Simulation summary

| formula | space group | theory | result |
|---|---|---|---|
| AgRb2Cs3Sb2 | R-3m | SevenNet-0+D3(BJ) (machine-learned potential) | ΔHf -0.40 eV per atom |
| Sn3PbSe4 | Cmmm | DFT (r2SCAN) | atomic volume 27.8 Å^3/atom |